VO (Cm) by r²SCAN+U => formation enthalpy -2.09 eV per atom [measured: VO (face-centred cubic, Fm-3m): formation enthalpy = -431.8 kJ/mol (298 K)]
defect chalcopyrite CdAl2Te4 (I-4) by r²SCAN => formation enthalpy -0.59 eV per atom
AlF5RbTl (Pmmm) by r²SCAN => formation enthalpy -3.22 eV per atom
Cs2PtAu2(CN)6 (C2/m) by r²SCAN => formation enthalpy 0.12 eV per atom
SbTiZr (I4/mmm) by GGA-PBE => formation enthalpy -0.64 eV per atom
AlInMgTe4 (I-4) by r²SCAN+rVV10 => formation enthalpy -0.65 eV per atom
Be4N5Re (Cc) by r²SCAN => formation enthalpy -0.79 eV per atom
Al2Cl4Li2SSe (Cc) by r²SCAN+rVV10 => formation enthalpy -1.71 eV per atom
Mn2Th (Fd-3m) by r²SCAN => formation enthalpy -0.02 eV per atom
ordered K0.5Li0.5N3 (C2/c) by r²SCAN => formation enthalpy -0.17 eV per atom
KNbO6PbTc (P4mm) by r²SCAN+rVV10 => formation enthalpy -2.19 eV per atom
CZn2 (Pn-3m) by r²SCAN => formation enthalpy 0.56 eV per atom
MgScSn (I4/mmm) by r²SCAN => formation enthalpy -0.53 eV per atom
Co3Sc (Pm-3m) by GGA-PBE => formation enthalpy -0.07 eV per atom
BiEuNaSn (Amm2) by r²SCAN => formation enthalpy -0.55 eV per atom
Mn3FeTe4 (I-42m) by r²SCAN+rVV10 => formation enthalpy -0.41 eV per atom